Simulation summary

optB88-vdW//r²SCAN+rVV10 run on TiN(111), with a full layer of O in the places of the next N, and H on one O in three, HfCl4 adsorbed on a full inhibitor layer of 3-hexyne (bound by hexyne + H* → C6H11*; 3.1 per nm²), less one molecule per cell,, 1.62 nm² cell (remark: not checked against measurements) finished: E_ads of the molecule (negative = bound) = -0.69 eV
r²SCAN+rVV10 run on bare Ru(0001) surface, tris(tert-butoxy)(hydroxy)silane adsorbed on a full inhibitor layer of aniline (bound by aniline → C6H6N* + ½ H2; 1.9 per nm²), 1.57 nm² supercell (remark: not checked against measurements) finished: E_ads of the molecule (negative = bound) = -1.57 eV
rev-vdW-DF2//r²SCAN+rVV10 run on bare W(110) surface, tetrakis(dimethylamido)hafnium adsorbed on a full inhibitor layer of 1-octanethiol (bound by OctSH → C8H17S* + ½ H2; 6.1 per nm²), 1.48 nm² supercell (remark: not checked against measurements) finished: E_ads of the molecule (negative = bound) = -0.43 eV
r²SCAN+rVV10 run on a-SiO2 with a surface OH coverage of 4.1 per nm², HfCl4 adsorbed on a full inhibitor layer of (dimethylamino)dimethyl(3,3,3-trifluoropropyl)silane (bound by SiMe2(C2H4CF3)(NMe2) + H* → SiC5H10F3* + C2H7N; 2.1 per nm²), 1.45 nm² supercell (remark: not checked against measurements; one patch of a glass that a learned potential made; the slab has a lower form) finished: E_ads of the molecule (negative = bound) = -0.69 eV
optB88-vdW//r²SCAN+rVV10 run on bare Mo(110) surface, Mo(CO)6 adsorbed on a full inhibitor layer of octylphosphonic acid (bound by OctPO3H2 → PC8H18O3* + ½ H2; 5.9 per nm²), 1.54 nm² supercell (remark: not checked against measurements) finished: E_ads of the molecule (negative = bound) = -0.49 eV
r²SCAN+rVV10 run on a-HfO2 with a surface OH coverage of 6.7 per nm², MoO2Cl2 adsorbed on a full inhibitor layer of bis(dimethylamino)dimethylsilane (bound by SiMe2(NMe2)2 + H* → SiC4H12N* + C2H7N; 1.7 per nm²), less one molecule per cell,, 1.19 nm² supercell (remark: not checked against measurements; includes a rearrangement of the surface; one patch of a glass that a learned potential made) finished: E_ads of the molecule (negative = bound) = -1.54 eV
r²SCAN+rVV10 run on amorphous Si3N4 with 4.3×10¹⁴ cm⁻² NH2 and 4.3×10¹⁴ cm⁻² NH, tris(acetylacetonato)iridium adsorbed, 2.33 nm² supercell (remark: not checked against measurements; one patch of a glass that a learned potential made; the slab has a lower form) finished: E_ads of the molecule (negative = bound) = -1.07 eV
optB88-vdW//r²SCAN+rVV10 run on amorphous WO3 slab with a surface OH density of 4.1 per nm², modeling the native oxide on tungsten, H2 adsorbed on a full inhibitor layer of acetic acid (bound by AcOH + OH* → C2H3O2* + H2O; 3.4 per nm²), 1.46 nm² supercell (remark: r2SCAN+rVV10 missed its lab check on layers' densities and losses; one patch of a glass that a learned potential made; the reference surface relaxed to a lower form) finished: E_ads of the molecule (negative = bound) = -0.16 eV
HSE06-D3(BJ)//r²SCAN+rVV10 run on GaN(0001) with every outermost Ga atom capped, 75% by OH and 25% by H2O, tricarbonyl(trimethylenemethane)ruthenium adsorbed, 1.05 nm² supercell (remark: not checked against measurements; the polar slab has an unscreened field; the slab has a lower form) finished: E_ads of the molecule (negative = bound) = -0.53 eV
r²SCAN+rVV10 run on bare Cu(111), HfI4 adsorbed on a full inhibitor layer of butylphosphonic acid (bound by BuPO3H2 → PC4H10O3* + ½ H2; 5.4 per nm²), less one molecule per cell,, 1.48 nm² cell (remark: not checked against measurements; the reference layer relaxed to a lower form) finished: E_ads of the molecule (negative = bound) = -0.40 eV
rev-vdW-DF2//r²SCAN+rVV10 run on Co native oxide surface model: wurtzite CoO(0001), 5.7 OH/nm², all bridging, H2O adsorbed on a full inhibitor layer of butylphosphonic acid (bound by BuPO3H2 → PC4H10O3* + H*; 2.8 per nm²), 1.40 nm² supercell (remark: r2SCAN+rVV10 missed its lab check on layers' densities and losses; includes a rearrangement of the surface; this method nearly closes the oxide's gap) finished: E_ads of the molecule (negative = bound) = -0.53 eV
HSE06-D3(BJ)//r²SCAN+rVV10 run on Si(100)-(2×1), with one NH2 and one H on each dimer, and every NH2 on the same side of the row, MoO2Cl2 adsorbed, 1.18 nm² cell (remark: not checked against measurements) finished: E_ads of the molecule (negative = bound) = -1.35 eV
optB88-vdW//r²SCAN+rVV10 run on bare c-TaN(100) (distorted), acetic acid adsorbed, 1.54 nm² supercell (remark: not checked against measurements; a structure isn't fully relaxed; its electronic state is in doubt; the ideal slab's distortion is peculiar to this cell) finished: E_ads of the molecule (negative = bound) = -1.62 eV